DFT results

crystal & space group & system & functional & defect formation energy [eV] \\
\hline
trigonal AlGa$_3$N$_4$ & P3m1, No. 156 & neutral V$_{Al}$, 32-atom supercell, referenced to the pure elements & PET-OMat-S (machine-learned potential) & 8.61 \\